DFT (PBEsol) run on α-cristobalite SiO2(101) with 4.9 single silanols per nm², band of the O-H stretch of hydrogen-bonded OH bonded to Si (the 2nd highest in wavenumber of 4 such; one mode per cell) at the reacting site before the step Si-O-H* + HfCl4 → Si-O-HfCl3* + HCl (earlier: SiCl4 binds at O-H and loses Cl as HCl, then H2O replaces the grafted group's Cl with OH, releasing HCl (three times)), 1.6 nm² cell finished: mean length of the stretching bonds = 0.994 Å